{"formula": "ordered PbSe0.8Te0.2", "sg": "Immm", "case": "(010) surface, 9.3 Å thin film", "xc": "DFT-LDA", "remark": "doubtful: it includes the strain energy of another functional's geometry", "surface energy σ [J/m2]": 0.38}
{"formula": "Y2ZnO4", "sg": "C2/m", "case": "Bi substituting for Y (site 2 of 2), 1 in 8", "xc": "HSE06 hybrid DFT", "theoretical widest DOS gap near the Fermi level E_F [eV]": 3.978, "theoretical energy of the lowest unoccupied state relative to the highest occupied state [eV]": 3.978}
{"formula": "SnAgPd4", "sg": "C2/m", "case": "(100) surface, 4.2 Å thin film", "xc": "HSE06 hybrid DFT", "remark": "doubtful: it includes the strain energy of another functional's geometry", "surface energy σ [J/m2]": 1.36}
{"formula": "Ta6NbWC4N4", "sg": "Fmm2", "xc": "r2SCAN+SOC", "DOS within ~0.4 eV of E_F [states/eV per atom]": 0.421}
{"formula": "BaAg2SiSe2Te2", "sg": "C2", "case": "(100) surface, 11.0 Å film", "xc": "TASK", "remark": "doubtful: the cells may differ in a second way, such as a distortion that only some of them made, so their differences needn't come from the stated change", "ionization energy [eV]": 5.20}
{"formula": "In3Al2P5", "sg": "C2/m", "xc": "DFT (PBEsol)", "DOS within ~0.2 eV of E_F [states/eV per atom]": 0.445}
{"formula": "Ni", "case": "(111) surface, 10.0 Å thin film", "xc": "r2SCAN meta-GGA", "DOS within ~0.2 eV of E_F [states/eV per atom]": 1.055, "spin polarisation of the electronic states near the Fermi level [%]": -72.52, "maximum site-projected spin moment [μ_B]": 0.771}
{"formula": "H6AlO4I", "sg": "C2/c", "case": "mercury atom occupying an aluminum lattice site, 1 in every 4 substituted", "xc": "r2SCAN meta-GGA", "substitution energy [eV]": 9.46}